GGA-PBE gives Ba2LaTaO6 (C2/m, No. 12) a mean distance between the lanthanum site and the 6 closest atoms of 2.398 angstrom.